Computed values

| Formula | Space group | System | Theory | Remark | Result |
|---|---|---|---|---|---|
| HfO$_2$ | Pca2$_1$ | titanium-on-hafnium substitution next to the oxygen vacancy, charge -2, spin 1, on the O site with 4 Hf at a mean 2.18 Å, about C1 symmetry, nucleus: Ti with 6 O at 2.19 to 2.36 Å, part of the defect and with the most spin | r2SCAN on HSE06 geometries | the electron may be partly the host's own | Voronoi spin population of the atom 1.554 electrons |
| sapphire (Al$_2$O$_3$) | - | magnesium-on-aluminum substitution next to copper in an interstitial position, charge -1, spin 1/2, about C3 symmetry, nucleus: Cu with 2 Al at 2.12 to 2.35 Å and 6 O at 2.14 to 2.18 Å, part of the defect, 2.12 Å from the atom with the most spin | HSE | this charge is never the stable one | Voronoi spin population of the atom 0.222 electrons; integrated s spin density inside the atomic PAW sphere 0.085 electrons; PAW-sphere p spin population of the atom 0.032 electrons; d contribution to the site's PAW-sphere spin magnetisation 0.028 electrons |
| 4H-SiC | P63mc | Se on C's site, 4H polytype, charge +1, spin 1/2, on the hexagonal site of C, about Cs symmetry, nucleus: Se with 4 Si at 2.24 to 2.35 Å, part of the defect, 2.35 Å from the atom with the most spin | r2SCAN on HSE06 geometries | - | Voronoi spin population of the atom 0.020 electrons |
| diamond-cubic Ge | Fd-3m | Sb on Ge's site next to a vacancy of Ge, at the measured lattice, charge -1, spin 1, about C3v symmetry, nucleus: Ge with 4 Ge at 2.45 to 2.48 Å, 4.26 Å from the atom with the most spin, mean of 6 alike | DD-PBE0 on HSE06 geometries | the ground state is unsure; probably depends on the cell's size | Voronoi spin population of the atom 0.033 electrons |
| monoclinic Ga$_2$O$_3$ | - | titanium-on-gallium substitution next to a zinc-on-gallium substitution, charge +1, spin 1/2, on the Ga site with 4 O at a mean 1.84 Å and the Ga site with 6 O at a mean 2.00 Å, about C1 symmetry, nucleus: Ga with 4 O at 1.82 to 1.87 Å, 3.24 Å from the atom with the most spin | HSE | - | Voronoi spin population of the atom -0.003 electrons; integrated s spin density inside the atomic PAW sphere -0.001 electrons; PAW-sphere p spin population of the atom -0.003 electrons; d contribution to the site's PAW-sphere spin magnetisation 0.001 electrons |
| rutile SnO$_2$ | P4$_2$/mnm | gold-on-tin substitution, charge 0, spin 1/2, about C2h symmetry, nucleus: Sn with 6 O at 2.05 to 2.07 Å, 5.73 Å from the atom with the most spin, mean of 4 alike | HSE | - | Voronoi spin population of the atom 0.000 electrons |
| GaAs | - | beryllium-on-gallium substitution next to the arsenic vacancy, charge -1, spin 1/2, about Cs symmetry, nucleus: Ga with 3 As at 2.49 Å, with the most spin | r2SCAN on HSE06 geometries | this charge is never the stable one | Voronoi spin population of the atom 0.397 electrons |
| GaP | - | chromium-on-gallium substitution, charge 0, spin 3/2, about C3v symmetry, nucleus: P with 3 Ga at 2.35 Å and 1 Cr at 2.38 Å, 2.38 Å from the atom with the most spin | r2SCAN on HSE06 geometries | - | Voronoi spin population of the atom 0.013 electrons |
| InP | - | boron-on-indium substitution next to hydrogen in an interstitial position, charge 0, spin 1/2, about C3v symmetry, nucleus: In with 4 P at 2.55 to 2.56 Å, 6.29 Å from the atom with the most spin, mean of 3 alike | HSE | this charge is never the stable one | Voronoi spin population of the atom 0.006 electrons; integrated s spin density inside the atomic PAW sphere 0.001 electrons; PAW-sphere p spin population of the atom 0.005 electrons; d contribution to the site's PAW-sphere spin magnetisation 0.001 electrons |
| Si | - | substitutional gold next to substitutional sulfur, charge 0, spin 1/2, about Cs symmetry, nucleus: Si with 3 Si at 2.32 to 2.36 Å and 1 Au at 2.38 Å, 2.38 Å from the atom with the most spin, mean of 2 alike | PBEsol on HSE06 geometries | - | Voronoi spin population of the atom 0.140 electrons |
| cubic Y$_2$O$_3$ | Ia$\bar{3}$ | hafnium-on-yttrium substitution next to a zirconium-on-yttrium substitution, charge +1, spin 1/2, on the Y site with 6 O at a mean 2.28 Å and the Y site with 6 O at a mean 2.28 Å, about C1 symmetry, nucleus: Y with 6 O at 2.23 to 2.44 Å, 3.82 Å from the atom with the most spin | r2SCAN on HSE06 geometries | - | Voronoi spin population of the atom 0.128 electrons |
| tetragonal GeO$_2$ | - | iron-on-germanium substitution, charge +1, spin 3/2, about D2h symmetry, nucleus: Ge with 6 O at 1.87 to 1.97 Å, 3.47 Å from the atom with the most spin, mean of 4 alike | DD-PBE0 on HSE06 geometries | - | Voronoi spin population of the atom 0.001 electrons |
| GaN | - | boron-on-gallium substitution next to a fluorine-on-nitrogen substitution, charge +1, spin 1/2, about C1 symmetry, nucleus: F with 2 Ga at 1.95 to 1.97 Å, part of the defect, 2.59 Å from the atom with the most spin | PBEsol on HSE06 geometries | this charge is never the stable one | Voronoi spin population of the atom 0.112 electrons |
| zircon (ZrSiO$_4$) | - | nitrogen-on-oxygen substitution next to a nitrogen-on-oxygen substitution, charge +1, spin 1/2, about C1 symmetry, nucleus: Si with 3 O at 1.60 to 1.61 Å and 1 N at 1.78 Å, 1.78 Å from the atom with the most spin | DD-PBE0 on HSE06 geometries | a lower, rearranged state exists | Voronoi spin population of the atom 0.011 electrons |
| monoclinic ZrO$_2$ | P2$_1$/c | carbon-on-oxygen substitution next to a niobium-on-zirconium substitution, charge 0, spin 1/2, on the O site with 4 Zr at a mean 2.21 Å, about C1 symmetry, nucleus: Zr with 6 O at 2.04 to 2.32 Å and 1 C at 2.27 Å, 2.27 Å from the atom with the most spin | PBEsol on HSE06 geometries | this charge is never the stable one | Voronoi spin population of the atom 0.028 electrons |
| HfSiO4 | I41/amd | vanadium (V, which isn't a vacancy) on Hf's site, charge -2, spin 3/2, about C2v symmetry, nucleus: Hf with 8 O at 2.06 to 2.31 Å, 3.44 Å from the atom with the most spin, mean of 2 alike | r2SCAN on HSE06 geometries | - | Voronoi spin population of the atom 0.006 electrons |